Computed values

When cubic Cd2SrBa in No. 225 is calculated with PET-OMAD-S (machine-learned potential), the elastic Debye temperature θD is 164.9 K.